Computed values

According to transition-state theory on ωB97M-V//r2SCAN+rVV10, the reaction Si-H* + Hf(MeCp)2Me(OMe) → Si-Hf(MeCp)2(OMe)* + CH4 (ligand exchange on a hydrogen-ended surface) on H-covered Si(100)-(2×1) at 1 ML (one H per dimer atom) (lateral cell area of 1.18 nm²) (remark: not checked against measurements) has a log10 of the rate constant of crossing the barrier in s⁻¹ (from the adsorbed state, 100 °C) of -8.3, a log10 of the rate constant of crossing the barrier in s⁻¹ (from the adsorbed state, 200 °C) of -3.7, a log10 of the rate constant of crossing the barrier in s⁻¹ (from the adsorbed state, 300 °C) of -0.7 and a log10 of the rate constant of crossing the barrier in s⁻¹ (from the adsorbed state, 400 °C) of 1.4.
According to r²SCAN, the F-Al pair (FO–AlGa) in monoclinic InGaZnO4 (indium gallium zinc oxide) (P2/m) (Ga and Zn ordered in rows, charge +1, on the O site with 1 Ga at 1.94 Å and 3 In at 2.21 to 2.23 Å, atom: F with 1 Al at 2.04 Å and 3 In at 2.39 to 2.43 Å, part of the defect) has a Bader charge of F (ground state) of -0.86 e.
At the transition-state theory on rev-vdW-DF2//r2SCAN+rVV10 level, the reaction GeH3(g) + H* → GeH4(g) (abstraction by a radical) at a surface Ge atom on Ge(111) surface covered with adsorbed hydrogen (lateral cell area of 1.25 nm²) (remark: r2SCAN+rVV10 missed its lab check on barriers) shows a log10 of the rate of crossing the barrier in s⁻¹ (from the gas at 1 Torr, per free site, 300 °C) of 3.7, a log10 of the rate of crossing the barrier in s⁻¹ (from the gas at 1 Torr, per free site, 400 °C) of 3.8 and a log10 of the rate of crossing the barrier in s⁻¹ (from the gas at 1 Torr, per free site, 500 °C) of 3.9.
At the LDA on r2SCAN+rVV10 geometries level, a proton bound to O at the 180° domain wall on (100) in polar orthorhombic (Pca21) HfO2 (with the tetragonal pattern kept and the polar layers in register, charge +1, defect at (0.25, 0.75, 0.25) of the non-polar parent's cell, 3-fold O site, one defect per 51 Å² of wall) (remark: not checked against measurements; uncorrected for its images' field, which can attract the wall) shows a size of its energy difference between the two domains of 0.004 eV.
According to r2SCAN+rVV10 on rescaled rev-vdW-DF2 geometries, a single bromine solute atom on a substitutional site 2.2 Å below the (110) surface of tungsten (remark: the same calculation in rev-vdW-DF2 missed its lab check on pure metals) has a substitution energy (Br taken from gaseous HBr minus ½ H2, W returned to solid W) of 5.43 eV and a segregation energy (from the like site 4.4 Å deep, negative if this site is favored) of -0.04 eV.
At the rev-vdW-DF2//r2SCAN+rVV10 level, butanal adsorbed on hydroxylated monoclinic HfO2(-111), with 2.3 terminal OH and 2.3 bridging OH per nm² (adsorbed without dissociation, 0.76/nm²) (remark: not checked against measurements; a bond of the surface opens) shows an adsorption energy (negative if bound) of -1.26 eV.
At the r2SCAN+rVV10 level, the polar Pca2₁ phase of HfO2 with 6.25 cat.% Al and 6.25 cat.% Nb (σ = 0, single SQS configuration, Hf28Al2Nb2O64) shows an effective coordination number of Al of 5.7, a mean bond length of Al of 1.963 Å, an effective coordination number of Hf of 6.7, a mean bond length of Hf of 2.124 Å, an effective coordination number of Nb of 6.4 and a mean bond length of Nb of 2.033 Å.
At the ωB97M-V//ωB97X-D3(BJ) level, the gas-phase dissociation Sc(MeCp)3⁻ → Sc(MeCp)2 + MeCp⁻ (remark: not checked against measurements) shows a dissociation energy at 0 K of 1.96 eV.
At the r2SCAN-D4//ωB97X-D3(BJ) level, ion-pair production in the gas phase (e + Rh(C2H4)(CO) → C2H4⁺ + Rh(CO)⁻ + e) (remark: not checked against measurements) shows a thermochemical threshold energy at 0 K of 10.38 eV.
At the PBE0-D3(BJ)//ωB97X-D3(BJ) level, the gas-phase DEA reaction e⁻ + NiCl → Ni + Cl⁻ (remark: not checked against measurements; the double hybrid and the other functionals disagree) shows a thermochemical threshold energy at 0 K of 0.23 eV.
At the r2SCAN+rVV10//rev-vdW-DF2 level, the surface reaction Ru(PF3)(ads) → Ru(ads) + PF3(ads) on Ru(0001) (O precoverage 9.8 nm⁻²) (lateral cell area: 1.02 nm²) (remark: the same calculation in rev-vdW-DF2 missed its lab check on clean surfaces' barriers; the barrier may be too high, as the path starts above the reactants' lowest state; the saddle has no imaginary mode on a rigid slab) shows an activation barrier from the adsorbed reactant of 0.95 eV.
According to HSE, an oxygen–aluminum divacancy (VO–VAl) in alpha-aluminum(III) oxide (global-minimum configuration found for each charge state) (remark: the supercell may bias an open shell's anisotropy; not checked against measurements) has a transition level above the valence band top at a hydrostatic volume change of -1.5% (0/-1) of 1.652 eV, a transition level above the valence band top at a hydrostatic volume change of +1.5% (0/-1) of 1.633 eV, a transition level above the valence band top at -2% biaxial strain in the (001) plane (0/-1) of 1.624 eV, a transition level above the valence band top at +2% biaxial strain in the (001) plane (0/-1) of 1.457 eV, a transition level above the valence band top at -1% strain under uniaxial stress along [100] in the most favourable orientation (0/-1) of 1.629 eV and a transition level above the valence band top at +1% strain under uniaxial stress along [100] in the most favourable orientation (0/-1) of 1.621 eV.
According to HSE, Ba-doped monoclinic Hf0.25Zr0.75O2 (P21/c) with Ba on 6.25% of cation sites and charge-compensating vacancies on 3.12% of O sites (σ = 0, single SQS configuration, Zr23Hf7Ba2O62) (remark: not checked against measurements) has a shortest edge of the pseudocubic cell of 5.135 Å, a middle edge of the pseudocubic cell of 5.262 Å and a longest edge of the pseudocubic cell of 5.328 Å.
At the ωB97M-V//ωB97X-D3(BJ) level, the gas-phase dissociative electron attachment e⁻ + ZnEt(OMe) → Zn(OMe) + C2H5⁻ (remark: not checked against measurements) shows a thermochemical threshold energy at 0 K of 3.21 eV.
According to r²SCAN, a freestanding [100]-oriented nanowire, 1.06 nm in diameter, of cubic Nb (columbium) (Im-3m) (16 atoms in one repeat length) (remark: this method missed its lab check on elements' work functions; magnetic here, unlike the bulk, perhaps spuriously) has a work function of 3.83 eV.
According to r2SCAN + T-matrix and Boltzmann transport, As replacing Si (AsSi) in 4H-carborundum (4H polytype, quasicubic silicon site, +1 charge state, defect density 1 × 10²⁰ cm⁻³, relaxation time approximation at 300 K without phonon-electron scattering) (remark: this method missed its lab check on dopants that give free carriers; the defect's scattering is probably a little low) has a phonon frequency (below which 50% of the heat is carried) of 3.3 THz and a phonon mean free path (below which 50% of the heat is carried) of 1100 nm.
According to r2SCAN+rVV10//rev-vdW-DF2, the reaction CoCp(CO)2* → Co(cyclo[CCHCHCHCH])(CO)2* + H* on Si-terminated CoSi2(111) precovered with 16.1 Si per nm² (lateral cell area: 1.49 nm²) (remark: the same calculation in rev-vdW-DF2 missed its lab check on clean surfaces' barriers; the barrier may be too high, as the path starts above the reactants' lowest state; the barrier may be too low, as DFT didn't follow the whole path) has an activation barrier from the adsorbed reactant of 1.03 eV and an energy of the transition state relative to the gas-phase reactant of -0.08 eV.
At the detailed balance with unit sticking on optB88-vdW//rev-vdW-DF2 level, CO2 adsorbed on the Co (0001) facet (remark: the same calculation in rev-vdW-DF2 missed its lab check on binding energies) shows a log10 of the desorption rate constant in s⁻¹ (200 °C) of 11.9, a log10 of the desorption rate constant in s⁻¹ (300 °C) of 12.1 and a log10 of the desorption rate constant in s⁻¹ (400 °C) of 12.3.
According to r2SCAN-D4//ωB97X-D3(BJ), the unimolecular decomposition of POCl(g) to PCl(g) and O(g) (remark: not checked against measurements) has a bond dissociation energy at 0 K of 6.42 eV.
According to CCSD(T)//PBE0-D3(BJ), the gas-phase reaction NbBr3 → NbBr2 + Br (remark: not checked against measurements) has a reaction enthalpy at 298 K of 350.4 kJ/mol.
According to ωB97M-V//ωB97X-D3(BJ), dissociative electron attachment to gas-phase HfClBr3 yielding HfClBr2⁻ + Br (remark: not checked against measurements) has a thermochemical threshold energy at 0 K of 3.07 eV.
At the GGA-PBEsol level, polar orthorhombic (Pca21) ZrO2 with La on 3.12% of the cation sites and Nb on 3.12% of the cation sites (stress-free, one quasi-random Zr30LaNbO64 cell, single domain, axis 1 the long one and 3 along the polarization as counted from fluorite) (remark: not checked against measurements) shows a piezoelectric constant e33 of -1.70 C/m², a piezoelectric constant e31 of -1.84 C/m², a piezoelectric constant e32 of -1.83 C/m², a piezoelectric constant e15 of -0.27 C/m² and a piezoelectric constant e24 of 0.83 C/m².
According to scalar-relativistic ωB97M-V, an isolated Si⁰–K⁰ atom pair (spin treatment: unrestricted, state: lowest found) (remark: unlike r2SCAN's) has a net number of unpaired spins (0.15 Å apart) of 1.
At the r2SCAN ΔSCF on r2SCAN+rVV10 geometries level, a surface N atom (bonded to 3 Ti, and to Ti of the adsorbate; level with the adsorbate-free surface's top heavy atom) beside the adsorbed product of the step N-H* + TiCl4 → N-TiCl3* + HCl on TiN(111) with NH adsorbed at 100% of the lattice positions that the next N atoms would occupy (coverage 1.08 × 10¹⁴ cm⁻²) (remark: its lab check passed, but had no case like this; an idealized termination; the product may have lower forms) shows a core-level N 1s binding energy (from the Fermi level, calibrated to one measured line) of 396.07 eV, a core-level N 1s binding-energy shift (relative to the substrate's own line) of -1.15 eV, an initial-state part of the N 1s shift (relative to the substrate's own line) of -1.09 eV and a final-state (screening) part of the N 1s shift (relative to the substrate's own line) of -0.06 eV.